Calculated properties

At the DFT-r2SCAN level, the neutral titanium self-interstitial (Ti$_{\mathrm{i}}$) in cubic Ba$_2$TiSnO$_6$ (Fm-3m, #225) (simulation box of 40 atoms) (remark: doubtful: the run may have ended in a false, metastable or unconverged electronic or spin state) shows a net spin magnetic moment per cell of 2 Bohr magnetons.
According to v2-sregTM, aluminum substituting for lead (AlPb) (site 1 of 3) in orthorhombic SrPb$_3$Ti$_4$O$_{12}$ (Amm2, #38) (on 1 of 6 sublattice sites) (remark: doubtful: the moment doesn't fit the electron count, so bands are partly filled on this k-mesh) has a net spin magnetic moment per cell of 0.785 Bohr magnetons and a largest local magnetic moment (spin contribution) of 0.188 Bohr magnetons.
At the DFT-r2SCAN level, Sb substituting for Ta in NiTa2O6 (P42/mnm) (1 in 8) shows a net spin magnetic moment per cell of 8 Bohr magnetons and a largest local magnetic moment (spin contribution) of 1.694 Bohr magnetons.
At the PBEsol+D3 level, I substituting for Te (site 2 of 6) in CsSiTe3 (Cc) (1 in 24) shows a net spin magnetic moment per cell of 1 Bohr magnetons and a largest local magnetic moment (spin contribution) of 0.358 Bohr magnetons.
At the TM level, a neutral cobalt antisite on the magnesium site (CoMg) in cubic MgCo (Fd-3m, #227) (simulation box of 24 atoms) shows a net spin magnetic moment per cell of 19.49 Bohr magnetons and a largest local magnetic moment (spin contribution) of 1.842 Bohr magnetons.
At the DFT-r2SCAN level, barium substituting for potassium (BaK) in orthorhombic K$_2$NaAlP$_2$ (Ibam, #72) (on 1 of 8 sublattice sites) (remark: doubtful: the moment doesn't fit the electron count, so bands are partly filled on this k-mesh) shows a net spin magnetic moment per cell of 0.864 Bohr magnetons and a largest local magnetic moment (spin contribution) of 0.128 Bohr magnetons.
According to DFT-r2SCAN, a neutral fluorine vacancy defect (VF) (site 3 of 4) in monoclinic TlInTiF$_6$ (Cm, #8) (simulation box of 36 atoms) has a net spin magnetic moment per cell of 1 Bohr magnetons and a largest local magnetic moment (spin contribution) of 0.541 Bohr magnetons.
According to r²SCAN+rVV10, nickel substituting for silver (NiAg) (site 2 of 2) in triclinic Ba$_2$Ag$_2$Se$_3$ (P-1, #2) (on 1 of 8 sublattice sites) has a net spin magnetic moment per cell of 1 Bohr magnetons and a largest local magnetic moment (spin contribution) of 0.947 Bohr magnetons.
At the DFT-r2SCAN level, antimony substituting for zinc (SbZn) (site 1 of 5) in monoclinic MgZn$_5$SSe$_5$ (Cm, #8) (on 1 of 15 sublattice sites) shows a net spin magnetic moment per cell of 1 Bohr magnetons and a largest local magnetic moment (spin contribution) of 0.365 Bohr magnetons.
At the DFT (LDA) level, silicon substituting for sulfur (SiS) in zinc blende cadmium sulfide (F-43m, #216) (on 1 of 16 sublattice sites) shows a net spin magnetic moment per cell of 2 Bohr magnetons and a largest local magnetic moment (spin contribution) of 0.843 Bohr magnetons.
At the DFT (LDA) level, magnesium substituting for gallium (MgGa) (site 2 of 7) in trigonal ordered Ga$_{0.875}$Al$_{0.125}$N (P3m1, #156) (doped with 14.3% magnesium) (remark: doubtful: the moment doesn't fit the electron count, so bands are partly filled on this k-mesh) shows a net spin magnetic moment per cell of 0.765 Bohr magnetons and a largest local magnetic moment (spin contribution) of 0.270 Bohr magnetons.
According to DFT-PBEsol, lead substituting for scandium (PbSc) (site 2 of 2) in monoclinic LaY$_3$Sc$_4$O$_{12}$ (Pm, #6) (on 1 of 8 sublattice sites) (remark: doubtful) has a net spin magnetic moment per cell of 0.412 Bohr magnetons and a largest local magnetic moment (spin contribution) of 0.079 Bohr magnetons.
At the r²SCAN+rVV10 level, a neutral Ga vacancy (site 1 of 3) in Ga5Al2As7 (Imm2) (28-atom cell) (remark: doubtful: the moment doesn't fit the electron count, so bands are partly filled on this k-mesh) shows a net spin magnetic moment per cell of 0.778 Bohr magnetons and a largest local magnetic moment (spin contribution) of 0.179 Bohr magnetons.
At the DFT-HSE06 level, a neutral gallium vacancy defect (VGa) (site 1 of 2) in rhombohedral In$_3$Ga$_2$Al$_2$P$_7$ (R3m, #160) (simulation box of 42 atoms) (remark: doubtful) shows a net spin magnetic moment per cell of 0.500 Bohr magnetons and a largest local magnetic moment (spin contribution) of 0.093 Bohr magnetons.
At the DFT-PBEsol level, Hg substituting for In in NaInSe2 (R-3m) (1 in 7) (remark: doubtful: the moment doesn't fit the electron count, so bands are partly filled on this k-mesh) shows a net spin magnetic moment per cell of 0.853 Bohr magnetons and a largest local magnetic moment (spin contribution) of 0.063 Bohr magnetons.
According to r²SCAN+rVV10, copper substituting for mercury (CuHg) in monoclinic BaPbHgO$_2$Br$_2$ (Cm, #8) (on 1 of 4 sublattice sites) has a net spin magnetic moment per cell of 1 Bohr magnetons and a largest local magnetic moment (spin contribution) of 0.574 Bohr magnetons.
At the DFT-PBEsol level, manganese substituting for silicon (MnSi) in chalcopyrite magnesium silicon arsenide (on 1 of 8 sublattice sites) shows a net spin magnetic moment per cell of 3 Bohr magnetons and a largest local magnetic moment (spin contribution) of 2.863 Bohr magnetons.
According to mTASK, Si substituting for Al in AlSCl (P21/m) (1 in 8) has a net spin magnetic moment per cell of 0.994 Bohr magnetons and a largest local magnetic moment (spin contribution) of 0.309 Bohr magnetons.
At the DFT-HSE06 level, lead substituting for indium (PbIn) in trigonal InAl$_5$Sb$_6$ (P3m1, #156) (on 1 of 4 sublattice sites) (remark: doubtful) shows a net spin magnetic moment per cell of 0.500 Bohr magnetons and a largest local magnetic moment (spin contribution) of 0.107 Bohr magnetons.
According to DFT-PBEsol, a neutral germanium vacancy defect (VGe) (site 1 of 4) in hexagonal ScMn$_6$GaGe$_5$ (P-6m2, #187) (simulation box of 39 atoms) (remark: doubtful) has a net spin magnetic moment per cell of 30.86 Bohr magnetons.
According to DFT-PBEsol, molybdenum substituting for tin (MoSn) in chalcopyrite zinc tin arsenide (on 1 of 8 sublattice sites) has a net spin magnetic moment per cell of 1.957 Bohr magnetons and a largest local magnetic moment (spin contribution) of 1.162 Bohr magnetons.
At the DFT (LDA) level, iridium substituting for silicon (IrSi) in CdI2-type silicon disulfide (on 1 of 9 sublattice sites) (remark: doubtful) shows a net spin magnetic moment per cell of 0.001 Bohr magnetons and a largest local magnetic moment (spin contribution) of 0.000 Bohr magnetons.
At the DFT-r2SCAN level, a neutral O vacancy in Ba2 La1 O6 Ru1 (R-3, rhombohedral) (30-atom supercell) (remark: not the ground state) shows a net spin magnetic moment per cell of 7 Bohr magnetons and a largest local magnetic moment (spin contribution) of 1.638 Bohr magnetons.
According to mBEEF, a neutral gallium vacancy defect (VGa) (3-fold site) in trigonal Ga$_2$Al$_4$N$_3$P$_3$ (P3m1, #156) (simulation box of 48 atoms) (remark: doubtful: the moment doesn't fit the electron count, so bands are partly filled on this k-mesh) has a net spin magnetic moment per cell of 2 Bohr magnetons and a largest local magnetic moment (spin contribution) of 0.484 Bohr magnetons.